thermal ALD of Mo on Mo(321) from MoF6, then H2O (doses: 10 Pa for 2 s then 100 Pa for 10 s, with 5 s purges) was studied in a mean-field microkinetic model on optB88-vdW//rev-vdW-DF2 (worse than guessing on published processes) (remark: this model missed its lab check; every site acts as a step edge in the model; saturation is unsure, as dense layers rebuild the surface; no growth of Mo, with solid MoO2 favoured; that may be false, as this functional puts deposition too far uphill), where its net growth per cycle of molybdenum at a deposition temperature of 200 °C equals 0.00 atoms/nm², its net growth per cycle of molybdenum at a deposition temperature of 300 °C equals 0.00 atoms/nm² and its net growth per cycle of molybdenum at a deposition temperature of 400 °C equals 0.00 atoms/nm².